SCAN run on tetragonal CdPbAs2 (P-4m2, #115) (remark: doubtful: it includes the strain energy of another functional's geometry) finished: enthalpy of formation = 0.0 eV/atom
MACE-MPA-0 (machine-learned potential) run on tetragonal MgPbO2 (P4mm, #99) (remark: doubtful: it includes the strain energy of another functional's geometry) finished: enthalpy of formation = -1.8 eV/atom
MACE-MPA-0 (machine-learned potential) run on AlAg (R-3m) finished: enthalpy of formation = 0.0 eV/atom
r2SCAN meta-GGA run on Zr2Ti2Hf3Si5 (C2) finished: enthalpy of formation = -0.4 eV/atom
r2SCAN+rVV10 run on tetragonal LuNbO4 (I4_1/amd, #141) (remark: doubtful: it includes the strain energy of another functional's geometry) finished: enthalpy of formation = -3.4 eV/atom
PBE+D3(BJ) run on trigonal ordered TiPtS0.5Se3.5 (P3m1, #156) finished: enthalpy of formation = -0.8 eV/atom
DFT (PBE) run on tetragonal ordered GeZr0.5Ti0.5O3 (P4/mmm, #123) (remark: doubtful: it includes the strain energy of another functional's geometry) finished: enthalpy of formation = -2.0 eV/atom
PET-MAD-S 1.6 (machine-learned potential) run on rhombohedral Ge2BiGaTe5 (R3m, #160) (remark: doubtful: it includes the strain energy of another functional's geometry) finished: enthalpy of formation = -0.1 eV/atom